We ran r2SCAN meta-GGA on a (100) slab of TaTiSi$_{4}$ (#12) (t$_{film}$ = 20.4 Å) and found that its density of states within about 0.2 eV of the Fermi level is 0.509 states/eV per atom.
We ran HSE06 hybrid DFT on a neutral selenium-site vacancy in a sheet of gallium(II) selenide (36-site supercell) and found that its calculated widest gap near the Fermi level is 1.416 eV and its calculated gap between filled and empty levels is 1.416 eV.
When ordered Bi$_{2}$S$_{0.5}$Se$_{0.5}$Te$_{2}$ (#12) is calculated with PET-OMAD-S+D3(BJ) (machine-learned potential), the shear modulus (Hill average) is 23.02 GPa, the Young's modulus (Hill average) is 58.87 GPa and the Poisson's ratio (Hill average) is 0.279.
When a neutral germanium-site vacancy (3-fold site) in SnSi$_{4}$C$_{3}$Ge$_{2}$ (#156) (pure-element reservoirs, 30-atom supercell) is calculated with AM05 (remark: doubtful: it includes the strain energy of another functional's geometry), the defect formation energy is -0.65 eV.
When VNbO4 (I41md) is calculated with r2SCAN meta-GGA, the largest spin moment on one atom is 1.467 μB.
When As2K4Zn (R-3m) is calculated with GGA-PBE, the highest zone-centre vibration of the computed cell is 309.8 cm⁻¹.
We ran rSCAN on a neutral ruthenium-on-tin antisite defect in SnCoRu$_{2}$ (#225) (32-site supercell) and found that its density of states within about 0.4 eV of the Fermi level is 0.878 states/eV per atom, its spin polarisation near the Fermi level is -26.55 %, its net spin moment of the cell is 27.12 μB and its largest spin moment on one atom is 2.290 μB.
When silicon incorporated on the aluminum sublattice (site 2 of 3) in aluminium oxide (#148) (1-in-16 replacement) is calculated with PET-OMat-S (machine-learned potential), the substitution energy is 3.17 eV.
When Co$_{7}$Fe (#187) is calculated with GGA-PBE, the density of states within about 0.4 eV of the Fermi level is 1.109 states/eV per atom, the spin polarisation near the Fermi level is -44.15 % and the largest spin moment on one atom is 2.397 μB.
When a (11-20) slab of Mn$_{2}$SbBi (#187) (t$_{film}$ = 8.4 Å) is calculated with PW91, the net moment is 1.77 μB/atom.
We ran DFT-LDA on a (10-11) slab of GST124 (#166) (t$_{film}$ = 7.6 Å) and found that its surface energy is 0.42 J/m2.
When IrCoCuAl3 (P4mm) is calculated with GGA-PBEsol, the density of states within about 0.4 eV of the Fermi level is 0.296 states/eV per atom, the spin polarisation near the Fermi level is 1.41 % and the largest spin moment on one atom is 0.389 μB.